Calculated properties

r2SCAN gives a Ga atom (neighbours O at 1.89, 1.91 and 2.02 Å; H at 1.79 Å; nearest metal In at 2.79 Å; 1.54 Å from the defect) at an O vacancy holding one H (charge -1; as H on metal; the missing O was bonded to 2 In and 1 Ga; nearest metals Ga at 1.5 Å, In at 2.0 Å, In at 2.4 Å, Ga at 3.0 Å and Ga at 3.4 Å) in indium gallium oxide (amorphous, 1 In per 2 Ga) (remark: such values missed their lab check; a learned potential made the glass; metals trap two of the electrons, and in HSE06 such forms are almost never as stable as charge +1) a ⁷¹Ga C_Q of 13.6 MHz and a η (EFG) of 0.55.
a collision-limit estimate on CCSD(T)//PBE0-D3(BJ) predicts that the gas-phase reaction GeF3 → GeF2 + F (remark: not checked against measurements) has a common logarithm of an upper bound on the high-pressure-limit rate constant in s⁻¹ at 200 °C of -12.9, a common logarithm of an upper bound on the high-pressure-limit rate constant in s⁻¹ at 300 °C of -7.7 and a common logarithm of an upper bound on the high-pressure-limit rate constant in s⁻¹ at 400 °C of -4.1.
r2SCAN predicts that Mn at the Cu Σ11 (332) symmetric tilt GB with [1-10] tilt axis (fcc) (substitutional at a Cu site 1.1 Å from the GB plane, one solute per 1.20 nm²) (remark: this method missed its lab check) has a dopant or impurity segregation energy, bulk Cu substitutional site as zero (negative if trapped) of -0.11 eV.
RPBE on rescaled r²SCAN geometries gives H at a vacancy trap on the Si sublattice of ZrSi2 (Cmcm, No. 63) (lowest-energy V_Si site, H coordination: 2 Zr + 2 Si, incl. E_f(V_Si), μ_H from H2(g), μ_Si from pure Si) (remark: not checked against measurements) a dissolution energy neglecting zero-point vibrations of 1.06 eV and a dissolution energy with r2SCAN zero-point correction of 1.08 eV.
PBEsol ΔSCF on r²SCAN+rVV10 geometries gives an F atom (bonded to Si and Ti of the surface; one of 2 alike) of reacted octafluorocyclobutane (split into F (on Ti), C4F5 (on Ti) and 2 × F (on Si and Ti)) on clean (001) face of TiSi2 in the C54 structure (adsorbed at a surface density of 0.64 × 10¹⁴ per cm²) (remark: its lab check passed, but had no case like this; the thin slab distorts; the surface is metastable, as it has a lower form; other products may be lower) a F 1s core-level binding energy relative to EF (calibrated against one experimental peak) of 685.19 eV.
r²SCAN-D4//ωB97X-D3(BJ) predicts that the gas-phase ion-pair formation e⁻ + Nb(NtBu)(NEt2)2 → Nb(NtBu)(NEt2)⁻ + NEt2⁺ (rearranged) + e⁻ (remark: not checked against measurements; a ground state's spin is unsure) has a 0 K thermochemical limit for the reaction of 8.33 eV.
RPBE//rev-vdW-DF2 predicts that CCHCHCCHCHC on Rh(211) (remark: the same calculation in rev-vdW-DF2 missed its lab check) has an E_f (vs. CH4(g), H2(g)) of 8.62 eV.
ωB97X-D3(BJ) gives gaseous SeH(NHMe)⁺ (doublet, cation of: hydrido(methylamido)selenium) a zero-point vibrational energy of 1.702 eV, a lowest vibrational frequency in the harmonic approximation of 93 cm⁻¹ and a highest harmonic frequency of 3587 cm⁻¹.
HSE06 ΔSCF on r²SCAN geometries gives a Zn atom (with a share of the trapped electrons; neighbours O at 1.97, 2.26, 2.29 and 2.47 Å; nearest metal In at 2.60 Å; 1.82 Å from the defect) at an O vacancy (charge 0; the missing O was bonded to 2 In, 1 Ga and 1 Zn; nearest metals Zn at 1.8 Å, In at 1.9 Å, In at 2.7 Å, Ga at 3.3 Å and Ga at 3.5 Å) in a-InGaZnO4 (cooling rate 270 K/ps) (remark: not checked against measurements; a learned potential made the glass; includes a lasting rearrangement of the glass) a Zn 2p core-level shift (CLS) from the mean Zn binding energy in the pristine film of 0.20 eV.
ωB97M-V//ωB97X-D3(BJ) gives the gas-phase dissociation InH2(NHtBu)⁺ → InH2⁺ + NHtBu (remark: not checked against measurements) an E_diss at 0 K of 2.04 eV.
r²SCAN+rVV10 predicts that one Ag atom on free-standing monolayer 1H-MoS2 with a 21.8° tilt boundary of pentagons and heptagons, with S-S bonds (where it lands, in a periodic sheet of 120 atoms) (remark: the cell has a second, opposite boundary; the spin state depends on the k-mesh) has a highest occupied molecular orbital (HOMO) energy with respect to the vacuum on the atom's side of the sheet of -5.25 eV and an E_LUMO − E_vac (atom side) of -5.19 eV.
ωB97X-D3(BJ) predicts that gaseous IrH(PF3)2⁻ (doublet, anion of: hydridobis(trifluorophosphine)iridium) has an iridium–hydrogen distance of 1.685 angstrom, a distance from the Ir centre to the nearest ligand P atom of 2.097 angstrom, a center-to-ligand d_max(Ir–P) of 2.141 angstrom, a min ∠H-Ir-P of 94 °, a largest angle subtended at Ir by H and P of 165 ° and a ∠P–Ir–P of 100 °.